Computed values

At the PBEsol on r2SCAN+rVV10 geometries level, a free-standing (111) slab of monoclinic (P21/c) HfO2 with 5 cation layers (pristine surfaces, ε_biaxial = +1.5%) (remark: not checked against measurements) shows a surface energy (mean of both faces, relative to the equally strained crystal) of 1.46 J/m2, an energy relative to the bulk monoclinic (P21/c) phase without strain of 468.5 meV per cation, an energy of the equally strained crystal that it was cut from relative to the bulk monoclinic (P21/c) phase without strain of 13.2 meV per cation and a magnitude of the difference between its faces' vacuum levels of 0.00 eV.
According to LDA on r2SCAN+rVV10 geometries, a free-standing (110) slab of monoclinic (P21/c) ZrO2 with 8 cation layers (relaxed in-plane lattice parameters, as-cut surface areas, clean surfaces) (remark: not checked against measurements) has a surface energy (mean of both faces) of 1.54 J/m2, an energy relative to the bulk monoclinic (P21/c) phase of 463.4 meV per cation and a magnitude of the difference between its faces' vacuum levels of 0.00 eV.
At the PBEsol on r2SCAN+rVV10 geometries level, a free-standing (001) slab of monoclinic (P21/c) Hf0.5Zr0.5O2 with 2 cation layers (Hf planes alternating with Zr planes, no capping or adsorbates) (remark: not checked against measurements; it may have no barrier to the lower form; only metastable) shows a surface energy (mean of both faces) of 1.81 J/m2, an energy relative to the bulk monoclinic (P21/c) phase of 1503.0 meV per cation and a magnitude of the difference between its faces' vacuum levels of 0.12 eV.
At the LDA on r2SCAN+rVV10 geometries level, a free-standing (11-20)-cut membrane of corundum-structured Al2O3 (R-3c) comprising 10 cationic layers (indices based on a 4.8 × 4.8 × 13.0 Å unit cell, bare surfaces) (remark: not checked against measurements) shows a surface energy (mean of both faces) of 2.40 J/m2, an energy relative to the bulk α (corundum, R-3c) phase of 266.3 meV per cation and a magnitude of the difference between its faces' vacuum levels of 0.00 eV.
At the r2SCAN+rVV10 level, an isolated slab of 4 cation layers cleaved from bulk rutile TiO2 (P42/mnm) along the (110) plane (pristine surfaces, ε_biaxial = -2%) (remark: not checked against measurements) shows a surface energy (mean of both faces, relative to the equally strained crystal) of 0.76 J/m2 and a magnitude of the difference between its faces' vacuum levels of 0.00 eV.
According to r2SCAN+rVV10 on rescaled PBEsol geometries, rhodium (221) (space group Fm-3m) (non-reconstructed, misoriented from the (111) plane) (remark: not checked against measurements; run without spin, though a magnetic state lies lower) has a surface energy of 2.89 J/m2.